According to PBE0-D3(BJ)//ωB97X-D3(BJ), the gas-phase dissociative electron attachment e⁻ + PH2Br → PHBr + H⁻ (remark: not checked against measurements) has a 0 K thermochemical threshold energy of 2.54 eV. At the optB88-vdW//rev-vdW-DF2 level, the reaction CHNH2* → CHNH* + H* on Ni(111) (remark: the same calculation in rev-vdW-DF2 missed its lab check) shows a reaction barrier measured from the adsorbed reactant of 0.94 eV. At the r²SCAN level, a Zn atom (bonded to 4 O; 3.34 Å from the defect) at interstitial H (charge -1; as H on metal; nearest metals Zn at 1.6 Å, Ga at 2.4 Å, Ga at 2.6 Å, Zn at 3.3 Å and Zn at 3.4 Å) in a-InGaZnO4 (cooling rate 270 K/ps) (remark: not checked against measurements; a learned potential made the glass; usually not the lowest form at this charge; includes a lasting rearrangement of the glass; without the cell's charged background, about 0.2 eV higher per unit of positive charge; with the core hole its sign may differ) shows an initial-state Zn 1s core-level shift (CLS) from the mean Zn binding energy in the defect-free film of 0.28 eV and a Zn 1s binding energy shift in the initial-state approximation, relative to the same atom without the defect of -0.06 eV. According to r2SCAN with semicore states, an In atom (bonded to 6 O at 2.11 to 2.23 Å) in amorphous mixed oxide of indium, gallium and zinc in the atomic proportions 10:1:1 (pristine, quenched model 3) (remark: such values missed their lab check, which had only other elements; a learned potential made the glass) has a ¹¹⁵In quadrupolar coupling constant C_Q of 164 MHz. At the PBEsol at r2SCAN's lattice level, a N(Si) center in beta-Si3N4 (space group P63/m, #176) (q = 0, point group C1) (remark: further local modes may be missing) shows a ⟨d(N–N)⟩ over 3 N neighbors of the defect N of 1.434 Å. According to a collision-limit estimate on CCSD(T)//PBE0-D3(BJ), the gas-phase reaction InFCl2 → InCl2 + F (remark: not checked against measurements) has a log10 of an upper bound on the high-pressure rate constant in s⁻¹ at 200 °C of -31.0, a log10 of an upper bound on the high-pressure rate constant in s⁻¹ at 300 °C of -22.7 and a log10 of an upper bound on the high-pressure rate constant in s⁻¹ at 400 °C of -16.8. At the HSE level, Cl on O's site in amorphous In-Ga-Zn oxide (In:Ga:Zn = 1:4:1) (at an O site originally bonded to Ga at 1.83 Å, Ga at 1.92 Å, Ga at 2.15 Å, Fermi level at the conduction band minimum, against ½Cl2 and ½O2) (remark: a learned potential made the glass; not checked against measurements; one site in one model; in a larger cell the conduction band may take its electrons; includes a lasting rearrangement of the glass) shows a defect formation energy, q = -1 of 3.49 eV. At the PBE0-D3(BJ)//ωB97X-D3(BJ) level, the gas-phase ion-pair formation e⁻ + GaCl(NMe3) → Ga(NMe3)⁺ + Cl⁻ + e⁻ (remark: not checked against measurements) shows a 0 K thermochemical threshold energy of 6.01 eV. At the rev-vdW-DF2//r2SCAN+rVV10 level, the removal of one surface atom as Mo(g) on clean Mo(110) surface after uptake of 10.7 F atoms/nm² (0.84 nm² slab cell) (remark: not checked against measurements; an upper bound) shows an energy of removal at the most favourable site found, using surface ligands where any are needed of 7.03 eV. According to r²SCAN, the Li(Ga)–H(i) pair in β-Ga2O3 (space group C2/m, #12) (charge -1, at a 4-fold site of Ga, Cs symmetry, local vibrational mode: the 2nd highest of 2, a bend or wag of H across its bond to O) (remark: may lie within the host's longitudinal optical band) has a vibrational frequency in the harmonic approximation of 829 1/cm and a vibrational frequency in the harmonic approximation with lithium-6 rather than lithium-7 in the defect centre of 833 1/cm. At the CCSD(T)//ωB97X-D3(BJ) level, free-electron attachment to gas-phase Rh(OAc) producing the atomic rhodium anion and neutral OAc (remark: not checked against measurements; an atom's spin-orbit lowering may be too small) shows a 0 K thermochemical threshold energy of 2.52 eV. At the LAK on r2SCAN geometries level, an O vacancy (charge +1; the missing O was bonded to 2 In and 2 Ga; nearest metals Ga at 1.9 Å, In at 2.3 Å, Ga at 2.5 Å, In at 2.8 Å and In at 3.6 Å) in amorphous mixed oxide of indium, gallium and zinc in the atomic proportions 2:3:1 (remark: not checked against measurements; a learned potential made the glass; it may ionize in a larger cell; this form is never the stable one in HSE06) shows a root-mean-square width of the entire electron spin resonance spectrum arising from indium, gallium and hydrogen hyperfine interactions of 78.1 mT, an overall ESR hyperfine broadening from In, Ga and H nuclei (standard deviation σ, single dominant nucleus excluded) of 28.9 mT and a spin delocalization (participation ratio, fraction of the ~170-atom cell) of 0.040. At the r²SCAN level, the F(O)–F(O) pair in ordered Hf0.5Zr0.5O2 (space group Pc, #7) (polar orthorhombic phase, Hf and Zr in alternate (001) planes, charge -2, on the O site with 2 Zr at 2.04 to 2.16 Å and 1 Hf at 2.13 Å and the O site with 2 Zr at 2.03 to 2.16 Å and 1 Hf at 2.13 Å, atom: F with 1 Hf at 2.10 Å, 2 Zr at 2.12 to 2.31 Å, 4 O at 2.45 to 2.72 Å and 1 F at 2.53 Å, part of the defect) shows a ground-state q_Bader(F) of -0.81 e. According to ωB97M-V//ωB97X-D3(BJ), gaseous RuOI2 (name: diiodooxoruthenium) has a Ru 4d contribution to the orbital occupied by the extra electron at the optimized anion geometry of 64 %, an O 2p contribution to the orbital occupied by the extra electron at the optimized anion geometry of 26 %, an I 5p contribution to the orbital occupied by the extra electron at the optimized anion geometry of 6 % and an excess-electron orbital RMS radius (optimised anion) of 1.5 Å. According to HISS, a Re(Si) center in α-quartz SiO2 (space group P3221, #154) (μ_tot(q = +2) = 1 μB, μ_tot(q = +1) = 2 μB) (remark: such values missed their lab check) has an emission FWHM at 0 K for electron capture in charge state +2 of 0.66 eV. At the r²SCAN level, an O atom (bonded to 3 Ga; 3.96 Å from the defect) at interstitial H (charge -1; as a hydroxyl; nearest metals Ga at 2.3 Å, In at 2.5 Å, In at 2.7 Å, In at 2.9 Å and Zn at 3.2 Å) in amorphous mixed oxide of indium, gallium and zinc in the atomic proportions 2:2:1 (remark: not checked against measurements; a learned potential made the glass; metals trap two of the electrons, and in HSE06 such forms are almost never as stable as charge +1; without the cell's charged background, about 0.2 eV higher per unit of positive charge; with the core hole its sign may differ) shows an initial-state O 1s core-level shift (CLS) from the mean O binding energy in the defect-free film of 0.41 eV and an O 1s binding energy shift in the initial-state approximation, relative to the same atom without the defect of -0.16 eV. According to RPBE//rev-vdW-DF2, Co3B (space group Pnma, #62) (remark: not checked against measurements) has a formation energy from the elements of -0.17 eV/atom. At the transition-state theory on r2SCAN+rVV10 level, the reaction Si-O + H2O → Si-OH + H-O of one molecule with one Si-O bond in a-Zn2SiO4 (attack at Si with 4 O nearest neighbors, breaking a typical 1.62 Å bond to O, which has 1 Si and 2 Zn neighbors and bond angles of 120° and 141° with that bond) (remark: not checked against measurements; a learned potential made the glass; other bonds change too; the highest of 2 saddles; includes the molecule's move from another atom, where it may react more easily; rough, as the saddle's unstable mode wasn't resolved; the attacked bond doesn't fully break; no tunnelling or back reaction) shows a log10 of the attempt frequency in s⁻¹ at 25 °C, including the zero-point energy factor of 14.3, a log10 of the attempt frequency in s⁻¹ at 400 °C, including the zero-point energy factor of 13.5 and a log10 of the attempt frequency in s⁻¹ at 900 °C, including the zero-point energy factor of 13.2. According to RPBE//r2SCAN+rVV10, the reaction SbCl3(g) → SbCl2* + Cl* (dissociative adsorption) at two neighbouring rebonded atoms at a step's foot (bare Si and bare Si) on stepped silicon (001)-(2×1) surface, rebonded SB edge structure, all other surface sites capped by H (in-plane supercell area 4.73 nm²) (remark: not checked against measurements) has an E(product) − E(separated reactants) of -1.95 eV. At the HSE level, Ni on Ge's site in GeSi3 (space group P-4m2) (an ordered alloy, with the pure elements as reservoirs) (remark: a hybrid suits this metal reservoir poorly; not checked against measurements) shows a formation energy ΔE_f with the Fermi level at the center of the bandgap of 1.76 eV, a defect charge state q (E_F at midgap) of 0.00 e, an E_f(q = 0, E_F = E_VBM) of 1.76 eV and an E_f(q = -1, E_F = E_VBM) of 2.38 eV. At the r2SCAN-D4//ωB97X-D3(BJ) level, the gas-phase dissociative ionization e⁻ + ZrF2(OH) → ZrF(OH)⁺ + F + 2 e⁻ (remark: not checked against measurements) shows a 0 K thermochemical threshold energy of 13.57 eV. According to r²SCAN, a stack of amorphous SiO2 between TiN(001) electrodes with 1.7 extra O atoms/nm² (heterointerface 1) (remark: one small model of the interface; the same calculation in HSE06 failed its lab check on electron barriers) has a valence band offset between the electrode Fermi level and the oxide VBM of 3.89 eV. At the LAK on r2SCAN geometries level, an In atom (neighbours O at 2.04, 2.22, 2.23, 2.32 and 2.43 Å; H at 1.80 Å; nearest metal Ga at 2.93 Å; 1.8 Å from the defect) at an O vacancy holding one H (charge +1; as H on metal; the missing O was bonded to 2 In and 1 Zn; nearest metals In at 1.8 Å, Zn at 1.9 Å, In at 2.1 Å, In at 3.3 Å and Zn at 3.4 Å) in amorphous In-Ga-Zn oxide (In:Ga:Zn = 3:1:1) (remark: such values missed their lab check, which had only other elements; a learned potential made the glass; includes a lasting rearrangement of the glass) shows a ¹¹⁵In quadrupolar coupling constant C_Q of -360 MHz and a η_Q of 0.50. At the HSE06 + Boltzmann transport with a constant mean free path level, α-Nb2C (space group Pnma, #62) (r2SCAN-relaxed structure, b < c < a) (remark: not checked against measurements) shows a three-axis average of the transverse orbital MR at a field-mean free path product of 100 T nm of 3.3 %, a three-axis average of the transverse orbital MR at a field-mean free path product of 1000 T nm of 89 %, an orbital contribution to the longitudinal magnetoresistance at Bλ = 100 T nm, averaged over x, y and z of 1.8 % and an orbital contribution to the longitudinal magnetoresistance at Bλ = 1000 T nm, averaged over x, y and z of 30 %.